DFT results

When Ir solute in Al3Ru2 (I4/mmm) (Δμ_i ≤ 0 and vacancy E_f ≥ 0 as the only bounds on the rich limits, no limits from other compounds) is calculated with PBEsol on r2SCAN geometries (remark: the same calculation in r2SCAN missed its lab check), the equilibrium activation energy of diffusion by Ru vacancies, from its most stable site (Ru-rich) is 5.85 eV and the equilibrium activation energy of diffusion by Ru vacancies, from its most stable site (Al-rich) is 4.17 eV.